Calculated properties

| compound | space group | functional | result |
|---|---|---|---|
| VCrPt$_{2}$ | No. 65 | DFT-r2SCAN | V-site μ$_{spin}$ magnitude (incl. SOC) 1.53 Bohr magnetons; Cr-site μ$_{spin}$ magnitude (incl. SOC) 2.93 Bohr magnetons |
| Tl$_{3}$BiPu$_{2}$Se$_{6}$ | No. 12 | r2SCAN+rVV10 | Pu-site μ$_{spin}$ magnitude (incl. SOC) 4.64 Bohr magnetons |
| LiHgCdF$_{6}$ | No. 149 | DFT-r2SCAN | Hg-site μ$_{spin}$ magnitude (incl. SOC) 0.29 Bohr magnetons; F-site μ$_{spin}$ magnitude (incl. SOC) 0.11 Bohr magnetons; total spin moment (SOC included) 0.97 μB per formula unit |
| Rb$_{2}$WCl$_{2}$F$_{4}$ | No. 12 | r2SCAN+U | W-site μ$_{spin}$ magnitude (incl. SOC) 0.88 Bohr magnetons |
| Rb$_{2}$BaU$_{2}$O$_{7}$ | No. 139 | r2SCAN+U | U-site μ$_{spin}$ magnitude (incl. SOC) 0.80 Bohr magnetons |
| MnPdAuZn | No. 119 | DFT-r2SCAN | Mn-site μ$_{spin}$ magnitude (incl. SOC) 4.14 Bohr magnetons |
| BaZnNpO$_{5}$ | No. 15 | DFT-r2SCAN | Np-site μ$_{spin}$ magnitude (incl. SOC) 0.93 Bohr magnetons |
| CsIn2PuBr6 | P1 | r2SCAN+rVV10 | Pu-site μ$_{spin}$ magnitude (incl. SOC) 4.64 Bohr magnetons; total spin moment (SOC included) 4.86 μB per formula unit |
| K3Y2UTe6 | C2/m, No. 12 | r2SCAN+rVV10 | U-site μ$_{spin}$ magnitude (incl. SOC) 2.68 Bohr magnetons; total spin moment (SOC included) 2.89 μB per formula unit |
| Rb$_{3}$PaU$_{2}$S$_{6}$ | No. 12 | r2SCAN+rVV10 | Pa-site μ$_{spin}$ magnitude (incl. SOC) 1.00 Bohr magnetons; U-site μ$_{spin}$ magnitude (incl. SOC) 2.40 Bohr magnetons |
| NpSnF$_{6}$ | No. 225 | r2SCAN+U | Np-site μ$_{spin}$ magnitude (incl. SOC) 2.48 Bohr magnetons |
| RaEuTe$_{2}$ | No. 166 | r2SCAN+rVV10 | Eu-site μ$_{spin}$ magnitude (incl. SOC) 6.88 Bohr magnetons; total spin moment (SOC included) 6.98 μB per formula unit |
| CuPtCrO$_{6}$ | No. 15 | r2SCAN+U | Cu-site μ$_{spin}$ magnitude (incl. SOC) 0.79 Bohr magnetons; Pt-site μ$_{spin}$ magnitude (incl. SOC) 0.28 Bohr magnetons; Cr-site μ$_{spin}$ magnitude (incl. SOC) 1.69 Bohr magnetons; O-site μ$_{spin}$ magnitude (incl. SOC) 0.29 Bohr magnetons; total spin moment (SOC included) 0.91 μB per formula unit |
| Cr$_{2}$RhWO$_{8}$ | No. 65 | r2SCAN+U | Cr-site μ$_{spin}$ magnitude (incl. SOC) 2.27 Bohr magnetons; Rh-site μ$_{spin}$ magnitude (incl. SOC) 0.29 Bohr magnetons |
| Rb$_{2}$Li$_{2}$PuO$_{4}$ | No. 12 | DFT-r2SCAN | Pu-site μ$_{spin}$ magnitude (incl. SOC) 3.37 Bohr magnetons |
| Ag2BiF6 | C2/m | DFT-r2SCAN | Ag-site μ$_{spin}$ magnitude (incl. SOC) 0.31 Bohr magnetons; total spin moment (SOC included) 0.97 μB per formula unit |
| LaFeIrO$_{6}$ | No. 149 | r2SCAN+U | Fe-site μ$_{spin}$ magnitude (incl. SOC) 3.93 Bohr magnetons; Ir-site μ$_{spin}$ magnitude (incl. SOC) 1.05 Bohr magnetons |
| Li$_{2}$Tl$_{2}$NpSe$_{4}$ | No. 12 | r2SCAN+rVV10 | Np-site μ$_{spin}$ magnitude (incl. SOC) 2.89 Bohr magnetons |
| VAu6Zn | P4/mmm | DFT-r2SCAN | V-site μ$_{spin}$ magnitude (incl. SOC) 2.66 Bohr magnetons |
| TiMn4Sn | F-43m | DFT-r2SCAN | Mn-site μ$_{spin}$ magnitude (incl. SOC) 2.82 Bohr magnetons |
| Hf4MnNiP2 | Pm | DFT-r2SCAN | Mn-site μ$_{spin}$ magnitude (incl. SOC) 2.57 Bohr magnetons |
| MnIr$_{4}$Al$_{5}$ | No. 123 | DFT-r2SCAN | Mn-site μ$_{spin}$ magnitude (incl. SOC) 3.03 Bohr magnetons |
| WMnFeGa | No. 216 | DFT-r2SCAN | Mn-site μ$_{spin}$ magnitude (incl. SOC) 2.53 Bohr magnetons; Fe-site μ$_{spin}$ magnitude (incl. SOC) 2.40 Bohr magnetons |
| TlRu(SO$_{4}$)$_{2}$ | No. 12 | DFT-r2SCAN | Ru-site μ$_{spin}$ magnitude (incl. SOC) 0.61 Bohr magnetons |